| Compound | System | Theory | Remark | Result |
|---|---|---|---|---|
| SiO$_{2}$(101) surface (α-cristobalite) bearing 4.9 OH/nm² as single silanols | reaction O-InCl2* + Sb(SiMe3)3 → O-InCl(Sb(SiMe3)2)* + SiMe3Cl (ligand swap with a co-reactant; following O-H* + InCl3 → O-InCl2* + HCl; the grafted In is bonded to one O and one OH of the surface), 1.63 nm² cell | rev-vdW-DF2//r²SCAN+rVV10 | not checked against measurements | activation barrier (from the adsorbed state) 1.01 eV; transition-state energy (relative to the separated reactants) -0.46 eV; reverse barrier (from the adsorbed products) 1.41 eV |
| hydroxylated monoclinic-phase ZrO$_{2}$(-111) at 4.5 bridging OH per nm² | reaction O-H* + Ta(NMe2)5 → O-Ta(NMe2)4* + HNMe2 (first ligand exchange), 1.33 nm² cell | RPBE//r²SCAN+rVV10 | r2SCAN+rVV10 missed its lab check on barriers | activation barrier (from the adsorbed state) 0.56 eV; transition-state energy (relative to the separated reactants) 1.38 eV; reverse barrier (from the adsorbed products) 1.03 eV |
| H/Ge(111) at a coverage of one H on every top-layer Ge atom | etch step (*Ge)SiH2(OH) + HF(g) + H2O(g) → *GeH + H2O(g) + SiH2F(OH)(g) (HF breaking the last Si-Ge back bond, with H2O as the proton's relay), 1.25 nm² cell | HSE06-D3(BJ)//r²SCAN+rVV10 with a ωB97M-V cluster correction | r2SCAN+rVV10 missed its lab check on barriers | activation barrier (from the adsorbed state) 1.05 eV; transition-state energy (relative to the separated reactants) 0.20 eV; reverse barrier (from the adsorbed products) 1.76 eV |
| amorphous InGaZnO4 with 6.9 OH per nm² | reaction O-H* + GaEt3 → O-GaEt2* + C2H6 (first ligand exchange), 1.16 nm² cell | r²SCAN+rVV10 | this method missed its lab check on barriers; one patch of a glass that a learned potential made | activation barrier (from the adsorbed state) 0.61 eV; transition-state energy (relative to the separated reactants) -0.98 eV; reverse barrier (from the adsorbed products) 1.69 eV; overall barrier (largest rise from any state to a later one, desorption included) 0.61 eV |